First-principles data

DFT-HSE06 gives an ultrathin sheet of SnMgIBr₅ (remark: doubtful: it includes the strain energy of another functional's geometry) a mixing energy relative to isostructural MgSnBr₆ and MgSnI₆ sheets of 2.567 meV/atom.

DFT-HSE06 predicts that a sheet of MgSnI4Br2 (remark: doubtful: it includes the strain energy of another functional's geometry) has a mixing energy relative to isostructural MgSnBr₆ and MgSnI₆ sheets of 3.372 meV/atom.